First-principles data

orthorhombic MnTiH(102) (space group #51) by r²SCAN => surface energy per unit area 1.7 J/m2